DFT results

| compound | symmetry | case | theory | remark | formation energy [eV per atom] | experiment |
|---|---|---|---|---|---|---|
| Zr0.852Te0.148Se2 | P-3m1 | random alloy | r2SCAN+rVV10 | - | -1.33 | - |
| Pt₃Ge₀.₇₅Al₀.₂₅ | #140 | configurationally random alloy | DFT-r2SCAN | The cell didn't keep the structure that is given, since the atoms of one kind of site moved 0.17 Å together, so its values are those of a distorted form | -0.42 | - |
| rock-salt TaN | - | - | DFT-r2SCAN | - | -0.96 | TaN (hexagonal): formation enthalpy = -251 kJ/mol (298 K) |
| tialite (Al₂TiO₅) | - | - | DFT-r2SCAN | - | -3.29 | formation enthalpy = -2625.5 kJ/mol (298 K) |
| rhombohedral Bi₂SnS₄ | #166 | - | r2SCAN+rVV10 | - | -0.42 | - |
| KTlPbO2 | C2/m | - | r2SCAN+rVV10 | - | -1.16 | - |
| rhombohedral ordered Mg₀.₅Cd₀.₅O | #166 | - | DFT-r2SCAN | - | -2.06 | - |
| (Ga₀.₉₇₉Lu₀.₀₂₁)₂O₃ | #12 | configurationally random alloy | DFT-r2SCAN | - | -2.12 | - |
| Bi0.5Sb1.5MgO6 | P42/mnm | random alloy | DFT-r2SCAN | - | -1.81 | - |
| Nb₀.₂₅Mn₀.₇₅NiP | #62 | configurationally random alloy | DFT-r2SCAN | - | -0.70 | - |
| LaV₀.₇₅Sc₀.₂₅O₃ | #14 | configurationally random alloy | r2SCAN+U | - | -3.42 | - |
| Fe₀.₇₅Cd₀.₂₅Pt | #123 | configurationally random alloy | DFT-r2SCAN | - | -0.30 | - |
| (Ca₀.₂₅Bi₀.₇₅)₂Ru₂O₇ | #227 | configurationally random alloy | DFT-r2SCAN | - | -1.45 | - |
| HgZn3Te4 | Pmn21 | - | r2SCAN+rVV10 | - | -0.43 | - |
| Ga0.633Mo0.367As | F-43m | random alloy | DFT-r2SCAN | The cell didn't keep the structure that is given, since its atoms moved up to 1.0 Å from their sites, so its values are those of a distorted form | -0.09 | - |
| CuGa(Te₀.₈₉₆Se₀.₁₀₄)₂ | #122 | configurationally random alloy | r2SCAN+rVV10 | - | -0.34 | - |
| beta-V₂O₅ | - | - | r2SCAN+rVV10 | - | -2.49 | V2O5 (orthorhombic, Pmmn): formation enthalpy = -1551 kJ/mol (298 K) |
| monoclinic Sc₅SiO₅ | #12 | - | DFT-r2SCAN | - | -2.69 | - |
| monoclinic TlP₂ | #14 | - | r2SCAN+rVV10 | - | -0.05 | - |
| HoS | Fm-3m | - | DFT-r2SCAN | - | -2.26 | - |
| monoclinic La₄Ti₅Si₄O₂₂ | #12 | - | r2SCAN+U | - | -3.46 | - |
| KHgCoCl6 | C2 | - | r2SCAN+U+rVV10 | - | -1.04 | - |
| orthorhombic GaVO₄ | #63 | - | DFT-r2SCAN | - | -2.33 | - |
| YbAgSi | P-62m | - | DFT-r2SCAN | - | -0.48 | - |